PBEsol gives SrMgSb (I4/mmm, No. 139) a G_Hill of 28.15 GPa, a Young's modulus (Voigt–Reuss–Hill average) of 68.77 GPa, a C11 of 76.07 GPa, a C12 of 37.73 GPa, a C13 of 14.55 GPa and a C33 of 85.59 GPa.
PET-OMat-S (machine-learned potential) predicts that Y2ZnFe3 (R-3m) has a G_Hill of 34.43 GPa, a Young's modulus (Voigt–Reuss–Hill average) of 89.58 GPa, a C11 of 147.2 GPa, a C12 of 61.58 GPa, a C13 of 39.71 GPa and a C33 of 110.9 GPa.
PBEsol predicts that Sc2Te3 (scandium(III) telluride) (P21/m, No. 11) has a G_Hill of 21.04 GPa, a Young's modulus (Voigt–Reuss–Hill average) of 52.50 GPa, a ν_VRH of 0.248, a polycrystalline longitudinal sound velocity of 3.393 km/s, an isotropic aggregate VS of 1.964 km/s and a θD from elastic constants of 211.8 K.
PET-OMat-S (machine-learned potential) gives ScNiMg (P-62m) a G_Hill of 21.17 GPa, a Young's modulus (Voigt–Reuss–Hill average) of 58.22 GPa, a C11 of 96.71 GPa, a C12 of 71.89 GPa, a C13 of 66.82 GPa and a C33 of 94.61 GPa.